crystal, space group, theory, formation energy [eV per atom]
Hf2TiSiO8, I-4m2, PBE, -3.20